In<sub>2</sub>AgLiSe<sub>4</sub> (I-4), +1% biaxial strain parallel to (100) / HSE06 hybrid DFT / electron effective mass m*: 0.17 m0
C<sub>4</sub>H<sub>4</sub>N<sub>6</sub>S<sub>2</sub> (C2/c), 8 GPa / r2SCAN+D3(BJ) (remark: doubtful: two programs disagree under rVV10) / electron effective mass m*: 2.84 m0
MgCd3STe3 (R3m) / rMGGAC / electron effective mass m*: 0.23 m0
Pb3S2Br2 (C2/m) / DFT (PBEsol) / electron effective mass m*: 0.30 m0
Yb2O2S (P-3m1), at 6 GPa / SG4 (remark: doubtful) / electron effective mass m*: 0.63 m0
C<sub>6</sub>H<sub>8</sub>N<sub>2</sub>O<sub>2</sub> (P2<sub>1</sub>/c), 2 GPa / r2SCAN+D3(BJ) / electron effective mass m*: 2.40 m0
SiI<sub>3</sub>F (Pnma), 4.5 GPa / PBEsol+D3(BJ) / electron effective mass m*: 0.73 m0
willemite-II trisilicon tetranitride, +0.5% biaxial strain parallel to (001) / GFN1-xTB (tight binding) / electron effective mass m*: 0.76 m0 [experiment: Si3N4 (amorphous): electron mass 0.5 m_e (film, approximate value)]
ordered Hf<sub>0.25</sub>Zr<sub>0.75</sub>O<sub>2</sub> (R-3m) / DFT (PBEsol) / electron effective mass m*: 0.82 m0
Rb4KH5 (R-3m) / vdW-DF2 (remark: doubtful) / electron effective mass m*: 0.50 m0
NaMnPO5 (P-1), +4.5% shear strain between [001] and [010] / r2SCAN meta-GGA (remark: doubtful) / electron effective mass m*: 2.13 m0
ordered GaSe<sub>0.75</sub>S<sub>0.25</sub> (P6<sub>3</sub>mc) / r2SCAN meta-GGA (remark: doubtful) / electron effective mass m*: 0.18 m0
lead disulfide (P6<sub>3</sub>mc) / MVS / electron effective mass m*: 0.35 m0
Sc<sub>2</sub>MgSiO<sub>6</sub> (R-3) / DFT-LDA / electron effective mass m*: 1.66 m0
C<sub>5</sub>H<sub>6</sub>N<sub>2</sub>O<sub>4</sub> (P-1) / rVV10 (remark: doubtful) / electron effective mass m*: 3.10 m0
CaAs<sub>4</sub> (P2<sub>1</sub>/c) / DFT (PBEsol) / electron effective mass m*: 0.47 m0
ordered In<sub>0.25</sub>Al<sub>0.5</sub>Ga<sub>0.25</sub>P<sub>0.75</sub>Sb<sub>0.25</sub> (Ima2) / DFT (PBEsol) / electron effective mass m*: 0.18 m0
Li<sub>2</sub>SiSe<sub>2</sub>S (Cmc2<sub>1</sub>) / r2SCAN meta-GGA / electron effective mass m*: 0.56 m0
ordered BaZr<sub>0.75</sub>Ti<sub>0.25</sub>O<sub>3</sub> (P4/mmm), 2 GPa / AM05 / electron effective mass m*: 0.70 m0
CdLaCsS<sub>3</sub> (Cmcm) / r2SCAN meta-GGA / electron effective mass m*: 0.35 m0
TlCs<sub>2</sub>Cl<sub>5</sub> (I4mm), uniaxially strained by +0.75% along [110] / r2SCAN meta-GGA / electron effective mass m*: 0.71 m0
GaLuCl<sub>6</sub> (C2) / DFT (PBEsol) / electron effective mass m*: 1.06 m0
Hf2TiS4Se2 (Cm) / r2SCAN+D3(BJ) (remark: doubtful) / electron effective mass m*: 0.73 m0
krypton (P6<sub>3</sub>/mmc), +2% [1-100] uniaxial strain, lateral dimensions fixed / DFT-LDA / electron effective mass m*: 0.40 m0 [experiment: unstrained Kr (solid, Fm-3m): electron mass 0.5 m_e (from Wannier series of methyl iodide impurity, impurity absorption spectra)]
cubic perovskite silver tantalate, in the unit cell of KTaO<sub>3</sub> / LDA (VWN) / electron effective mass m*: 0.32 m0
scheelite-type yttrium vanadate (I4<sub>1</sub>/a), uniaxially strained by -4.5% along [001] / r2SCAN meta-GGA (remark: doubtful) / electron effective mass m*: 3.33 m0
HgZn<sub>2</sub>S<sub>2</sub>Te (I-4m2), 3 GPa / GLLB-SC / electron effective mass m*: 0.11 m0
CuBaSeF (P4/nmm) / r2SCAN+D3(BJ) / electron effective mass m*: 0.42 m0
orthorhombic LaInO3 (Pnma), +2.4% biaxial strain in the (001) plane, other dimensions held / r2SCAN meta-GGA / electron effective mass m*: 0.46 m0
AlNa<sub>2</sub>H<sub>5</sub> (P4/mmm), +1.2% biaxial strain parallel to (110) / HSE06 hybrid DFT / electron effective mass m*: 0.44 m0
ZrHf<sub>2</sub>GeO<sub>8</sub> (Pm) / DFT (PBEsol) / electron effective mass m*: 0.66 m0
Zn<sub>2</sub>CdSeTe<sub>2</sub> (P3m1) / HSE06 hybrid DFT / electron effective mass m*: 0.12 m0